{"compound": "high quartz (SiO2)", "system": "+1.5% uniaxial strain along [1-100], other dimensions held", "method": "DFT (PBE)", "strain energy [meV/atom]": 1.832, "uniaxial tensile stress (negative in compression) [GPa]": 2.934}